Simulation summary

PET-OMat-S (machine-learned potential) gives monoclinic GaAl₅P₂Sb₄ (space group Cm) ([010] axis strained uniaxially by +1.5%) a volume of 27.0 Å³/atom. PBEsol predicts that monoclinic In₃GaAlSb₅ (space group Cm) has a calculated band gap of 0.00 eV. rev-vdW-DF2 predicts that orthorhombic SnCd₃Se₃Te (space group Pmmm) has a formation energy of -0.40 eV/atom. LDA predicts that rhombohedral GaInAsSb (space group R3m) (remark: without LO-TO splitting) has a highest zone-center phonon of 250 cm-1. LDA predicts that CSi3 (space group P3m1) has a volume of 14.3 Å³/atom. r2SCAN gives hexagonal Na3Sb (space group P63/mmc) (+2% uniaxial strain along [1-100]) a calculated band gap of 0.93 eV. Experimentally, unstrained Na3Sb (α, P63/mmc) has a band gap of 1.1 eV. SevenNet-0 (machine-learned potential) predicts that orthorhombic NaLiTa₂O₆ (space group Cmmm) has a volume of 11.9 Å³/atom. PBE predicts that cubic Eu₃FeO (space group Pm3̄m) ((110) plane strained biaxially by -3%) has a density of 7.510 g/cm³, a mean distance to the nearest neighbour of 2.624 Å, a shortest distance from Eu to its first shell of neighbours of 2.396 Å, a longest distance from Eu to its first shell of neighbours of 2.470 Å and a strain normal to the (110) plane of 2.891 %. r2SCAN gives SnPbCd2Zn4Te8 (space group Pm) (+1.2% biaxial strain in the (010) plane) a longest distance from Te to its first shell of neighbours of 3.015 Å and a strain normal to the (010) plane of -0.890 %. GW (G0W0 from PBE) gives cubic diamond (carbon) ((111)-plane biaxial strain: +1.5%, cell clamped out of plane) a calculated smallest direct gap of 7.062 eV. As measured, unstrained C (diamond, Fd-3m) has a smallest direct gap of 7.3 eV. PET-OMat-S (machine-learned potential) predicts that orthorhombic GeSb₂SeTe₃ (space group Imm2) has a volume of 32.6 Å³/atom. PBEsol predicts that tetragonal Pb₄C₃Ge (space group P4̄m2) ((001) plane strained biaxially by +3%) has a lattice constant a of 3.955 Å, a lattice constant c of 11.26 Å, a density of 8.844 g/cm³, a mean distance to the nearest neighbour of 2.386 Å, a shortest distance from Ge to its first shell of neighbours of 2.711 Å and a longest distance from Ge to its first shell of neighbours of 2.711 Å. PBEsol predicts that monoclinic CoTa₂O₆ (cobalt tantalate) (space group C2/m) has a lattice constant a of 9.797 Å, a lattice constant b of 3.753 Å, a lattice constant c of 6.503 Å, a density of 7.942 g/cm³, a mean distance to the nearest neighbour of 1.881 Å and a β of the conventional cell of 115.3 °. MACE-MPA-0+D3(BJ) (machine-learned potential) predicts that monoclinic Hf₂Se₃Te (space group Pm) has a volume of 25.7 Å³/atom. PBEsol predicts that tetragonal CdMn₂O₄ (cadmium manganite) (space group I4₁/a) (remark: not the ground state) has a formation energy of -1.52 eV/atom. LDA gives tetragonal KNa₃Ga₆ (space group I4mm) ((001)-plane biaxial strain: +3%, cell clamped out of plane) a mean in-plane stress, positive in tension of 2.738 GPa.